Simulation summary

According to DFT (PBEsol), CrSO6 (I4/mmm) (at 7.5 GPa) (remark: doubtful) has a lattice parameter along the a axis of 4.788 Å, a unit cell dimension c of 13.58 Å, a crystallographic density Dx of 3.842 g cm⁻³, a mean NN distance of 1.620 Å and an average distance from the Cr site to its 6 nearest neighbors of 1.785 Å. According to PET-OMAD-S (machine-learned potential), In3AlN2Sb2 (Pmm2) has a compression modulus of 65 GPa. At the optB88-vdW level, Hf3CoPd2Ge3 (Amm2) shows a DOS near EF (about ±0.2 eV) of 0.597 states/eV per atom. At the DFT (PBEsol) level, InCu2ScO4 (#12) (under biaxial strain of -4.5% in the (010) plane) (remark: doubtful) shows a hole effective mass (harmonic mean over directions) of 1.689 m0. According to PBE0@PBE, GeSi5 (Imm2) has a theoretical Eg of 1.68 eV. According to vdW-DF-cx, AlCuAsCl (#160) has a hole effective mass (harmonic mean over directions) of 0.363 m0. At the DFT (PBEsol) level, MgCs2F4 (#139) (under 2 GPa) shows a lattice parameter along the a axis of 4.111 Å, a unit cell dimension c of 14.29 Å, a crystallographic density Dx of 5.034 g cm⁻³, a mean NN distance of 2.264 Å and an average distance from the Mg site to its 6 nearest neighbors of 2.027 Å. At the DFT (PBEsol) level, RuZrC (#189) (remark: doubtful: it includes the strain energy of another functional's geometry) shows a ΔEf of -0.35 eV/atom. At the DFT (PBE) level, ordered Hf0.75Ti0.25O2 (#21) (+2% (001) biaxial strain, out-of-plane dimension fixed) shows a mean NN distance of 2.043 Å, a minimum first-shell distance around Ti of 2.000 Å and a maximum first-shell bond length around titanium of 2.076 Å. According to MACE-MPA-0 (machine-learned potential), Sb2AlP3 (#187) has a lowest ω_opt(Γ) (< 0 if imaginary) of 50.55 cm-1. According to PET-OMat-S (machine-learned potential), Pd2CoSi6 (#164) has a VRH shear modulus G of 38.89 GPa, an isotropic Young's modulus in the Voigt–Reuss–Hill (VRH) scheme of 106.4 GPa, a single-crystal elastic constant C11 of 197.4 GPa, a single-crystal elastic constant C12 of 105.8 GPa, a single-crystal elastic constant C13 of 109.7 GPa and a single-crystal elastic constant C33 of 168.3 GPa. According to r²SCAN+rVV10, Al3As2Sb (#156) (under biaxial strain of +0.5% in the (10-10) plane) has a hole effective mass (harmonic mean over directions) of 0.257 m0, an E(ε) − E(0) of 0.520 meV/atom and a mean in-plane stress σ∥ (positive = tensile) of 0.697 GPa. According to DFT-LDA, Sn4S2TeSe (Pm) (at 1.5 GPa) has a theoretical Eg of 0.16 eV. At the DFT (PBE) level, Ta4NBr (#99) shows a theoretical Eg of 0.00 eV. At the DFT-LDA level, MoWSTe3 (#156) (-1% [11-20] uniaxial strain) shows a hole effective mass (harmonic mean over directions) of 1.196 m0. At the PET-OMat-S (machine-learned potential) level, TiO2(B) (C2/m) (at 6 GPa) shows a lowest ω_opt(Γ) (< 0 if imaginary) of 120.5 cm-1.